DFT results

Task: estimate the scalar-relativistic r2SCAN result for an isolated pair of neutral Na and Pd atoms (lowest electronic state found).
Answer: splitting between the two lowest-energy electron configurations found (R = 0.5 Å) 0.42 eV, splitting between the two lowest-energy electron configurations found (R = 0.6 Å) 0.58 eV, splitting between the two lowest-energy electron configurations found (R = 0.7 Å) 0.74 eV, splitting between the two lowest-energy electron configurations found (R = 0.8 Å) 0.50 eV, splitting between the two lowest-energy electron configurations found (R = 0.9 Å) 0.15 eV and splitting between the two lowest-energy electron configurations found (R = 1 Å) 0.06 eV

Q: What does rev-vdW-DF2 give for an adlayer of NH3 on the Si termination of NbSi2(10-12) (simulation cell of 1.53 nm² in the surface plane) (remark: not checked against measurements)?
A: The E_ads per adsorbate at 0.7 nm⁻² (average, negative = bound) is -0.90 eV.